{"compound": "interstitially incorporated Na in amorphous Si₄O₅N₂", "system": "defect charge +1, energetically preferred site of each cell, arithmetic mean over cells", "method": "DFT (r2SCAN)", "remark": "this method missed its lab check; a learned potential made the glass", "distance from Na to its nearest neighbor [Å]": 2.49}
{"compound": "additional Na atom dissolved in a-SiC:H (42% H)", "system": "defect charge +1, energetically preferred site of each cell, arithmetic mean over cells", "method": "DFT (r2SCAN)", "remark": "this method missed its lab check; the glass is a bond-switching model", "distance from Na to its nearest neighbor [Å]": 2.17}
{"compound": "extra Na atom in organosilicate glass (SiCOH) with CH₂ as a quarter of its bridges", "system": "defect charge +1, energetically preferred site of each cell, arithmetic mean over cells", "method": "DFT (r2SCAN)", "remark": "this method missed its lab check; the glass is a bond-switching model", "distance from Na to its nearest neighbor [Å]": 2.41}
{"compound": "an extra Na atom in amorphous LaAlO3", "system": "charge +1, mean over cells' lowest sites", "method": "DFT (r2SCAN)", "remark": "this method missed its lab check; a learned potential made the glass", "distance from Na to its nearest neighbor [Å]": 2.25}
{"compound": "gallium mononitride", "space_group": "P6₃mc", "system": "Na_Ga at an (a+c)-type threading mixed dislocation, b = 1/3⟨11-23⟩, line direction [0001], slip plane (11̄00), lowest-energy core found, one defect every 10.4 Å along the line", "method": "DFT (r2SCAN)", "nearest-neighbor distance of Na in bulk, q = -2 [Å]": 2.2, "Löwdin charge of Na in the bulk, charge state -2 [e]": 0.80}
{"compound": "an extra Na atom in amorphous Ga2O3", "system": "charge +1, mean over cells' lowest sites", "method": "DFT (r2SCAN)", "remark": "this method missed its lab check; a learned potential made the glass", "distance from Na to its nearest neighbor [Å]": 2.21}